Simulation summary

| compound | system | theory | remark | result |
|---|---|---|---|---|
| β-Si3N4(0001) slab terminated by 6.0 NH2 and 6.0 NH per square nanometer of surface | surface N atom (bonded to H and Si, and to Si of the adsorbate; donating an H bond to N; level with the adsorbate-free surface's top heavy atom) beside the adsorbed product of the step N-SiCl3* + H → N-SiCl2* + HCl (earlier: SiCl4 binds at N-H and loses Cl as HCl), coverage 0.67 per nm² | r2SCAN+rVV10 | the product may have lower forms | bond length N-H 1.03 Å; bond length N-Si 1.74 Å; bond length N-Si (to the adsorbate) 1.68 Å; hydrogen-bond length from H to its acceptor (donated to N) 1.90 Å |
| (101) face of alpha-cristobalite SiO2 carrying 4.9 hydroxyls per square nanometre as single silanols | N atom (in AlClH2N; bonded to 2 H and Al; accepting an H bond from O) of the adsorbed product of the step O-AlCl2* + NH3 → O-AlCl(NH2)* + HCl (earlier: AlCl3 monomer binds at O-H and loses Cl as HCl), coverage 0.61 per nm² | r2SCAN+rVV10 | the product may have lower forms | bond length N-H 1.01 Å; bond length N-Al 1.82 Å; hydrogen-bond length from H to its acceptor (accepted from O) 1.72 Å; height above the adsorbate-free surface's top heavy atom 1.5 Å |
| amorphous HfO2 surface at a coverage of 6.7 OH per nm² | N atom (bonded to 2 H and N; accepting an H bond from O, donating an H bond to O) of intact adsorbed N2H4, coverage 0.84 per nm² | r2SCAN+rVV10 | one small patch, and a learned potential made the glass | bond length N-H 1.02 Å; bond length N-N 1.44 Å; hydrogen-bond length from H to its acceptor (accepted from O) 1.96 Å; hydrogen-bond length from H to its acceptor (donated to O) 2.15 Å; height above the adsorbate-free surface's top heavy atom -1.1 Å |